DFT results

amorphous Ga2O3, Ga atom (neighbours O at 1.87, 1.90, 1.92, 1.93 and 2.25 Å; nearest metal Ga at 3.01 Å; 3.04 Å from the defect) at interstitial H (charge 0; as H on metal; nearest metals Ga at 1.8 Å, Ga at 2.5 Å, Ga at 2.5 Å, Ga at 2.8 Å and Ga at 3.0 Å) | r2SCAN (remark: a learned potential made the glass; this method's Ga and In couplings were 30 to 70% too small in two measured radicals; the isotropic part lacks core polarization; this form is never the stable one in HSE06) | ⁶⁹Ga isotropic HFC constant -12.0 MHz | smallest-magnitude principal value of the ⁶⁹Ga hyperfine tensor -11.4 MHz | principal ⁶⁹Ga hyperfine coupling constant of intermediate magnitude -12.2 MHz | principal ⁶⁹Ga hyperfine coupling constant of largest magnitude -12.4 MHz
gallium zinc oxide (amorphous, 1 Ga per 1 Zn), Ga atom (neighbours O at 1.81, 1.84, 1.88 and 1.90 Å; nearest metal Zn at 3.03 Å; 4.19 Å from the defect) at an O vacancy (charge +1; the missing O was bonded to 2 Ga and 1 Zn; nearest metals Ga at 1.6 Å, Ga at 1.8 Å, Zn at 2.5 Å, Ga at 3.0 Å and Zn at 3.3 Å) | r2SCAN (remark: not checked against measurements; a learned potential made the glass; this method's Ga and In couplings were 30 to 70% too small in two measured radicals; the isotropic part lacks core polarization; this form is never the stable one in HSE06) | ⁶⁹Ga isotropic HFC constant 75.7 MHz | smallest-magnitude principal value of the ⁶⁹Ga hyperfine tensor 71.0 MHz | principal ⁶⁹Ga hyperfine coupling constant of intermediate magnitude 71.5 MHz | principal ⁶⁹Ga hyperfine coupling constant of largest magnitude 84.5 MHz